Simulation summary

(116) Ca₂Pt₇InP₃ surface (I4̄m2) / r²SCAN / r2SCAN E_ads(O₂, molecular) -1.46 eV
(001) Mn₂Pd₃ surface (I4/mmm) / r²SCAN / r2SCAN E_ads(O₂, molecular) -0.63 eV